Simulation summary

[DFT (r2SCAN)] Co₃TaSi₅ in Imm2: calculated VBM–CBM gap = 0.00 eV
[DFT (LDA)] SnPbSe₂ in Amm2, +2% uniaxial strain along [010], other dimensions held: calculated VBM–CBM gap = 0.40 eV
[DFT-PBEsol] InAsSTe₂ in Imm2, on the lattice of InSbSTe2: calculated VBM–CBM gap = 0.00 eV
[OFR2] Zr2CoGe2 in C2/m: calculated VBM–CBM gap = 0.00 eV
[vdW-DF2] PtPd3Ni2Si3 in Amm2, +1.5% biaxial strain in the (001) plane: calculated VBM–CBM gap = 0.00 eV
[DFT (r2SCAN)] RhFeNb₆ in Pm3̄: calculated VBM–CBM gap = 0.00 eV
[DFT (LDA)] AlZnMg₂ in P2₁/m, P21/m order with 100% unlike pairs: calculated VBM–CBM gap = 0.00 eV
[HISS] Ga₂CuTe₄ in Ama2: calculated VBM–CBM gap = 0.00 eV